First-principles data

At the r²SCAN level, Sr5Cu6O8 (#229) shows a formation enthalpy of -1.76 eV atom⁻¹.

At the r2SCAN+U level, LiFeVO4 (Imma) shows a formation enthalpy of -2.21 eV atom⁻¹.

According to r²SCAN, Ti4C3As (#194) has a formation enthalpy of -1.00 eV atom⁻¹.

At the r2SCAN+rVV10 level, Na2InGaGe4N8 (#1) shows a formation enthalpy of -0.36 eV atom⁻¹.